DFT results

KSb (P21/c) by r²SCAN -> density 3.46 g/cm³, energy above competing phases -40 meV/atom, cohesive energy 2.28 eV/atom; vs observed: density 3.52 g/cm³ (X-ray)